First-principles data

[r2SCAN+rVV10] monoclinic (P21/c) HfO2 with La on 12.5% of the cation sites and compensating vacancies on 3.12% of the O sites, with the dopants filling adjacent cation planes in turn, normal to the polar phase's c axis, stress-free, Hf28La4O62 cell (remark: not checked against measurements; the polar phase is strongly distorted): energy difference from the polar Pca2_1 phase, E − E(Pca2_1) = 5.1 meV per formula unit
[HSE06] O4SiZr (space group I41/amd, #141), (Va_O–Va_Si) defect complex, charge -3, spin 1/2, about Cs symmetry, nucleus: Si with 4 O at 1.63 to 1.64 Å, 2.93 Å from the atom with the most spin (remark: the isotropic part lacks core polarization): ²⁹Si a_iso = -39.6 MHz, silicon-29 dipolar hyperfine coupling constant (A∥ − A_iso)/2 = -0.59 MHz
[HSE06] diamond cubic Si (space group Fd-3m), Sn on Si's site next to Zn on Si's site, in its lowest form at each charge: min eig(Pij), elastic dipole tensor, q = -1, EF − E_VBM = 0 (positive for expansion) = 2.3 eV, elastic dipole tensor, middle principal component, q = -1, EF at VBM, positive if the defect expands the lattice = 11.0 eV, highest principal component of the elastic dipole tensor, P_max (charge state -1, Fermi level at the valence band maximum, positive for expansion of the host) = 11.0 eV
[PBEsol at r2SCAN's lattice] GaN, O_i, charge -2, C3v symmetry, local vibrational mode: the 3rd highest of 3 found about its light atoms, degenerate, in a phonon gap (remark: its lab check passed, but had no case like this): harmonic frequency ω = 409 cm⁻¹
[r2SCAN ΔSCF on r2SCAN+rVV10 geometries] clean (001)-oriented monoclinic ZrO2 surface, O atom (in CH3O; bonded to C, and to 2 Zr of the surface) of reacted MeOH (split into CH3O (on Zr) and H (on O)), adsorbed at an areal density of 0.93/nm² (remark: its lab check passed, but had no case like this; the surface is metastable, as it has a lower form; other products may be lower): O 1s BE (vs. E_vac of the adsorbate-free surface, one-point calibration to experiment) = 536.93 eV, O 1s chemical shift referenced to the substrate's own O 1s line = 1.25 eV, initial-state term of ΔEB(O 1s) relative to the substrate line = 0.39 eV, final-state term of ΔEB(O 1s) relative to the substrate peak = 0.86 eV
[DD-r2SCAN] 4H-CSi, (H_i–O_i) defect complex, overall spin moment 1 μB when the defect charge is 0, 0 μB when it is -1, metastable arrangement when it is -1 (remark: one charge is never the lowest (negative U)): (0/−) acceptor level above the valence band = 3.30 eV, (0/−) acceptor level below the conduction band = 0.20 eV
[PBEsol ΔSCF on r2SCAN+rVV10 geometries] hydroxylated wurtzite ZnO(10-10) bearing terminal OH, bridging OH and H2O at 3.0, 3.0 and 3.0 per nm² respectively, C atom (in C6H18N3Zr; bonded to 3 H and N; one of 6 alike) of the adsorbed product of the step O-H* + Zr(NMe2)4 → O-Zr(NMe2)3* + HNMe2, adsorbed at an areal density of 0.75/nm² (remark: its lab check passed, but had no case like this; the product may have lower forms): C 1s BE (vs. E_vac of the adsorbate-free surface, one-point calibration to experiment) = 289.88 eV
[LDA on rescaled PBEsol geometries] Co (space group Fm-3m, #225), (401) face, stepped surface with (100) terraces, unreconstructed (remark: not checked against measurements): vacuum work function = 4.84 eV; vs measured: Co (fcc, Fm-3m): work function 5 eV
[LAK on r2SCAN geometries] amorphous In-Ga-Zn oxide (In:Ga:Zn = 3:1:2), O atom (bonded to 1 In, 2 Ga and 1 Zn; 3.89 Å from the defect) at interstitial H (charge +1; as a hydroxyl; nearest metals In at 2.5 Å, Ga at 2.5 Å, In at 2.6 Å, In at 2.7 Å and Zn at 2.8 Å) (remark: such values missed their lab check; a learned potential made the glass): nuclear quadrupole coupling constant C_Q of ¹⁷O = 2.79 MHz
[DD-r2SCAN] anatase (O2Ti), Cr_Ti, total spin moment of 2 μB in the 0 charge state and 3 μB in the -1 charge state (remark: the carrier changes its orbital on the way; the host also self-traps holes; such barriers missed their lab check, and real ones can be far lower): Marcus hole-capture barrier, q = -1 = 0.13 eV
[LDA] h-BN-like AlN with 4.17% Nd substitution on the cation sublattice, layers constrained to be planar, fully relaxed, single Al46Nd2N48 SQS (remark: not checked against measurements): relative energy with respect to the wurtzite phase = 210.7 meV per formula unit
[r2SCAN+rVV10] tetragonal (P42/nmc) Hf0.5Zr0.5O2 with Sr on 3.12% of the cation sites and W on 3.12% of the cation sites, stress-free, one quasi-random Hf15Zr15SrWO64 cell: mass density ρ = 8.237 g/cm3, ω_eff of the polar phonons = 193 cm⁻¹
[HSE06-D3(BJ)//r2SCAN+rVV10 with a CCSD(T) cluster correction] otherwise hydrogen-terminated diamond (110), reaction C2H2(g) → C2H2* (addition to dangling bonds; one C atom bonds to the bare site) at a bare C atom, a neighbouring C is H-terminated, 1.07 nm² supercell (remark: r2SCAN+rVV10 missed its lab check on barriers): activation energy from the adsorbed state = 0.63 eV, ETS relative to the separated reactants = 0.39 eV, reverse activation energy = 0.84 eV, overall Ea (max. rise from any state to a later state) = 0.63 eV
[r2SCAN] 4H-SiC (P63mc) at a substitutional Ti doping level of 7.6×10²⁰/cm³ (1.56% of Si lattice sites), ordered neutral k-site dopants, 4 C neighbors, undoped-host lattice (r2SCAN), site sym. 3m, w/o SOC (remark: not checked against measurements; another form is close in energy, and other methods may prefer it): centroid of the second-lowest Ti d resonance in the conduction band, measured from the valence band maximum = 3.72 eV, minimum energy of the second-lowest Ti d band within the conduction band, measured from the valence-band edge = 3.53 eV, upper band edge of the 2nd-lowest Ti d level in the CB above the VB edge = 4.00 eV, occupation of the second-lowest Ti d level in the conduction band = 0.0 %, percentage of the second-lowest Ti d level in the conduction band residing on the Ti atom = 35 %
[r2SCAN+rVV10] a free-standing (001) film of 6 cation layers cut from polar orthorhombic (Pca21) Hf0.5Zr0.5O2, polar axis c, Hf and Zr in alternate planes, 1×2 cell, with 2 × (OH⁻ added on the positive face and H⁺ added on the negative face), doped with 1 La for Hf and 1 F for O per 53 Å² cell, dopants in the outermost cation layer at the polarization's positive face (remark: not checked against measurements): average effective coordination number of La = 5.2, mean La–ligand bond length = 2.406 Å, average Bader effective charge of La = 2.19 e, mean F–cation coordination number = 3, mean F–ligand bond length = 2.550 Å, average Bader effective charge of F = -0.80 e
[r2SCAN] Ga-Zn-O in the amorphous phase (Ga:Zn at. ratio 2:1), O atom (bonded to 1 Ga and 2 Zn at 1.80 to 1.93 Å), pristine, quenched model 3 (remark: such values missed their lab check; a learned potential made the glass): nuclear quadrupole coupling constant C_Q of ¹⁷O = 5.53 MHz, EFG asymmetry parameter η = 0.48
[PBE0-D3(BJ)/SMD//B3LYP-D4] aqueous cleavage of the Si-O bond of the silicon oxynitride cluster model Si(NH2)(OH)2-OSiH3 by HF with H3PO4, associative alternative to the most favorable pathway found, 1 M etchant as a preformed complex, 3 added explicit waters (remark: this method missed its lab check): overall free-energy barrier ΔG‡ (25 °C, largest climb from the reactants or any earlier minimum) = 55.0 kJ mol⁻¹
[HSE06] near-interfacial interstitial C in a stack of nitrided SiO2 on the polar faces of 4H-SiC, 5.4 Å into the 4H-SiC from interface 2, the C face, (000-1), of 4H-SiC against nitrided SiO2, bonded to 1 C + 2 Si at charge +2, bonded to 4 Si at charge -2 (remark: one site in one model): integrated spin density in charge state +2 = 0.00 Bohr magnetons, C–C bond length, the shortest bond of the C atom, in charge state +2 = 1.252 Å, q_IAO(C), charge state +2 = -0.29 e
[RPBE] Al diffusion along the coincidence-site-lattice interface between Cu(111) and Mo(110), heterointerface cell of 10:8 surface cells at 5.3°, Mo lattice strained to fit by 0.3% and -1.7% (remark: the same calculation in r2SCAN missed its lab check; an idealized interface): Q = E_f + Em along [-101] (E_f = 0 if no defect must form) = 1.66 eV, Q = E_f + Em along [1-21] (E_f = 0 if no defect must form) = 1.59 eV, activation energy difference relative to bulk diffusion, along the easiest direction = -0.04 eV, Qgb − Qv + E_seg (minimum over directions, E_seg < 0 for segregation) = -0.33 eV
[rev-vdW-DF2] the reaction CH2CNCH2* → CH2NCCH* + H* on Al/Cu-terminated η2-CuAl(001) (axes b < c < a) (remark: not checked against measurements): ΔEr (each adsorbed species calculated separately) = 0.44 eV
[rev-vdW-DF2 on r2SCAN+rVV10 geometries] Si28B24N54C8H10 model of amorphous SiBCN with 8 at.% hydrogen, reaction Si-N + CH3OH → Si-OCH3 + H-N of one molecule with one Si-N bond, for one representative 1.79 Å Si–N bond, attacked Si coordinated by 4 N, leaving N by 3 Si, at 114° and 132° to the breaking bond (remark: barely checked against measurements; the glass is a bond-switching model; other bonds change too; this glass's gap and easiest reactions may be those of defects; probably about 0.2 eV too low, to judge by coupled cluster on molecules; the attacked bond doesn't fully break): E(TS) − E(free molecule) − E(empty glass) = 2.78 eV, activation energy relative to the molecule's lowest-energy state next to the bond = 3.42 eV
[rev-vdW-DF2] α-cristobalite SiO2(101) with 4.9 single silanols per nm², band of the O-H stretch of weakly hydrogen-bonded OH bonded to Si (the 2nd highest in wavenumber of 3 such; 2 modes per cell) at the reacting site after the step O-H* + HfCp2Cl2 → O-Hf(C5H5)2Cl* + HCl, 1.6 nm² cell (remark: the product may have lower forms): average length of the stretching bonds = 0.978 Å
[HSE06-D3(BJ) on r2SCAN+rVV10 geometries] bilayer of WSiGeN4 (N-Ge-N-W-N-Si-N from the bottom) on WSiGeN4 (N-Si-N-W-N-Ge-N from the bottom) in AbBcBbA AcCbCcA stacking, stacking listed bottom to top, anions in uppercase (remark: not checked against measurements; sensitive to the layer spacing, which this method didn't relax): relative energy with respect to AbBcBbA BaAcAaB stacking = 120.64 meV per unit cell
[rev-vdW-DF2] supported Co_2 cluster on bare α-MoO3(010), lowest total energy among the structures sampled, no cluster-surface reaction (remark: the same calculation in r2SCAN+rVV10 missed its lab check; an atom lies within the surface; may include a change of the surface itself; includes the cost of raising sunken adatoms to the surface; a cluster changed between flat and heaped in this method; the flat form isn't level): island binding energy per atom with respect to well-separated adatoms (> 0 if bound) = -0.46 eV, ΔE for detaching one adatom to infinite separation on the surface = -0.93 eV
[harmonic transition-state theory on RPBE//rev-vdW-DF2] ligand loss from adsorbed Rh(cyclo[C(CH2)CHCHCHCH])(chd) to give Rh(chd)* and cyclo[C(CH2)CHCHCHCH]* on Rh(100), chd: 1,3-cyclohexadiene: log10 of the site-normalized backward rate constant in s⁻¹ at unit coverages, 300 °C = 8.6
[r2SCAN ΔSCF on r2SCAN+rVV10 geometries] amorphous HfO2 surface with F at an areal density of 6.7 atoms/nm², C atom (bonded to 2 H, C and Zn) of intact adsorbed ZnEt2, adsorbed at an areal density of 0.84/nm² (remark: not checked against measurements; one small patch, and a learned potential made the glass; the surface is metastable, as it has a lower form; a bond of the surface opens): C 1s core-level shift vs. C bonded to 2 H, C and Zn in gas-phase ZnEt2 = -0.26 eV, ΔEi for C 1s relative to C bonded to 2 H, C and Zn in gaseous ZnEt2 = 0.94 eV, final-state (screening) part of the C 1s shift (relative to C bonded to 2 H, C and Zn in gaseous ZnEt2) = -1.20 eV
[optB86b-vdW on r2SCAN geometries] Si3Ti5 (space group P63/mcm, #193), Mg_Ti, lowest-energy inequivalent site (remark: not checked against measurements): defect formation energy of dissolved Mg, chemical potentials fixed by bulk Mg and bulk Ti = 1.35 eV
[r2SCAN+rVV10] CuCl2(001) slab, reaction Cu* + 2 Cl* + CF3COOH(g) → Cu vacancy + CuCl(CF3COO)(g) + HCl(g) at a top Cu atom (originally bonded to 4 Cl), cell area 1.67 nm² (remark: this method missed its lab check on which materials etch; a lower magnetic state may exist): total reaction energy per atom removed = 3.67 eV
[PBEsol with a finer k-mesh on r2SCAN+rVV10 geometries] short-circuited W(110)/Pca2_1-Hf0.5Zr0.5O2(001)/W(110) heterostructure, 8 cation planes thick, ordered alloy, epitaxially strained bcc W, ideally abrupt interfaces, single polar domain, polarization with cubic fluorite as zero, directed toward the top, extra H atom between bottom-counted cation planes 7 and 8, one per 79 Å², neutral (remark: not checked against measurements): uncorrected formation energy of the extra H referenced to H2 at 0 K = 0.58 eV
[r2SCAN ΔSCF on HSE06 geometries] orthorhombic-phase (100) Hf0.5Zr0.5O2 on top of a-SiO2, Zr atom (bonded to 6 O at 2.04 to 2.26 Å; 2.3 Å from the defect's centre; 4.0 Å into the orthorhombic Hf0.5Zr0.5O2 from the interface) at an O vacancy (charge +2; 4.5 Å into the orthorhombic Hf0.5Zr0.5O2 from the interface) in a stack (remark: atoms' shifts narrowly missed their lab check; one small model of the interface; the alloy is an ordered stand-in): Zr 3d core-level binding energy shift, referenced to the mean line inside orthorhombic Hf0.5Zr0.5O2 without the defect = 0.40 eV
[r2SCAN] Os (space group P63/mmc, #194), Pt substituting for Os at the I2 intrinsic stacking fault on (0001) (remark: not checked against measurements; the reference site may not be converged): segregation energy at the site closest to the fault plane (negative = bound) = -0.491 eV
[r2SCAN+rVV10 with HSE06 band edges] α-OSn (space group P4/nmm, #129), Ce_Sn, chemical potentials referenced to the elemental phases (remark: an unsure finite-size correction; not checked against measurements): defect formation energy at mid-gap = -3.68 eV, q minimizing the formation energy E_f(q) at EF = Eg/2 above the VBM = 1 e